{"formula": "triclinic TlIn5GaO9F3", "sg": "P1, #1", "case": "F-site vacancy", "xc": "a hydrogen-like model (on r²SCAN+rVV10's band mass)", "remark": "a hydrogen-like estimate", "DD-RSH-CAM depth of the F vacancy's deepest charge transition level from the nearer of the VBM and CBM [eV]": 0.01, "EC − ED (DD-RSH-CAM) [eV]": 0.01}